Simulation summary

At the ωB97M-V/C-PCM//B3LYP-D4 level, the aqueous cleavage of the Si-Si bond of SiHF2-SiH3 (a cluster model of silicon) by NH2O⁻ (3 further explicit waters, etchant at 1 mol/L, associative path) (remark: this method missed its lab check; the change with temperature is unreliable) shows a log10 of the Eyring rate per bond in s⁻¹ (80 °C, 1 mol/L of etchant) of 6.2.
At the PBE0-D3(BJ)/SMD//B3LYP-D4 level, the aqueous cleavage of the Ge-H bond of GeH3-H by F⁻ with NH4⁺ (3 more waters included explicitly, 1 mol dm⁻³ etchant with its components already associated, proceeds directly with no adduct) (remark: this method missed its lab check; the change with temperature is unreliable; ωB97M-V's barriers for Ge and SiGe are far above those from measured etch rates) shows a log10 of the Eyring rate per bond in s⁻¹ (80 °C, 1 mol/L of preassociated etchant) of -9.1.